First-principles data

At the r2SCAN level, Y3Mg2RhIr2Sn in Amm2 shows a density of states at the Fermi level with spin-orbit coupling of 0.58 per eV per atom.
At the HSE06 level, C12H10BrN3O2S in P-1 shows a calculated VBM–CBM gap of 2.64 eV.
According to r2SCAN, Rh2MoO6 in P42/mnm has a plasma frequency of 1.15 eV, an rms electron group velocity at EF of 1.45 ×10⁵ m/s, a ρλ of 62.6 ×10⁻¹⁶ Ω m², a lowest Drude plasma frequency of 1.11 eV, a Drude plasma energy (maximum over directions) of 1.24 eV and a ρ0λ along the best axis of 51.4 ×10⁻¹⁶ Ω m².
At the r2SCAN level, InZn3Pt4Sr2 in No. 115 shows a hyperbolic spectral bandwidth Δ(ħω) of 0.00 eV and an average interband ε₂ between 800 and 2500 nm of 39.
At the r2SCAN+rVV10 level, CrInTe3 in No. 11 shows a shortest Cr–Te bond length of 2.75 Å and a shortest In–Te bond length of 2.79 Å.
At the r2SCAN+rVV10 level, Ba3Bi2 in I-42d shows a volume per atom of 45.3 Å³/atom.
According to r2SCAN, CuNi3 in No. 25 has a single-crystal elastic constant C11 of 340 GPa, a single-crystal elastic constant C12 of 115 GPa, a single-crystal elastic constant C13 of 160 GPa, a single-crystal elastic constant C22 of 367 GPa, a single-crystal elastic constant C23 of 119 GPa and a single-crystal elastic constant C33 of 317 GPa.
According to r2SCAN, TiTaFe2Ir2Al2 in P-4m2 has an iridium 5d occupation number per atom of 8.0, an EF-referenced center of mass of the occupied Ir 5d partial DOS of -3.89 eV, an aluminum 3p occupation number per atom of 2.5 and an EF-referenced center of mass of the occupied Al 3p partial DOS of -3.99 eV.
At the r2SCAN level, GaZnTi4C2 in No. 187 shows an average interband ε₂ between 800 and 2500 nm of 28.
According to r2SCAN+U+rVV10, FeNaBr3 in No. 40 has a total magnetic moment per atom of 0.00 μB/atom.
At the r2SCAN level, Ho3Mn3Ga2Si in P-62m shows a shear modulus G of 56.0 GPa, a Young's modulus of 136 GPa, a Poisson's ratio (μ) of 0.21, a theoretical density of 7.76 g/cc, a B of 78.5 GPa and an elastic anisotropy index Aᵁ of 0.52.
At the r2SCAN+rVV10 level, LuAgTl2Cl6 in No. 2 shows an average partial charge on thallium by Bader partitioning of 0.79 e, an average partial charge on silver by Bader partitioning of 0.65 e, an average partial charge on lutetium by Bader partitioning of 2.12 e and an average partial charge on chlorine by Bader partitioning of -0.73 e.